* Mn substituting for Al at the coincidence interface of RhAl(110) with O-terminated α-quartz SiO2(0001), one solute atom per 1.25 nm², matched at 10:6 surface cells, rotated by 0°, SiO2 strained by 0.9% and -1.1%: PBEsol (remark: not checked against measurements; an idealized interface, with no sites tried inside the SiO2; the partner has distorted) solute binding energy at the most stable site relative to a substitutional site in bulk RhAl, negative if bound 0.46 eV
* Ta substituting for Rh at the Σ3 (111)[1-10] symmetric tilt grain boundary in RhAl with the CsCl structure, substituted for Rh where the boundary is most open, one solute atom per 0.61 nm² of grain boundary: r2SCAN (remark: not checked against measurements) energy change on moving the solute from a substitutional site in bulk RhAl to the segregation site -1.73 eV